Within PBE, the (110) surface of chalcopyrite copper indium diselenide in I-42d, #122 (8.2 Å thick) (remark: doubtful: it includes the strain energy of another functional's geometry) is found to have a surface energy of 0.3 J/m2.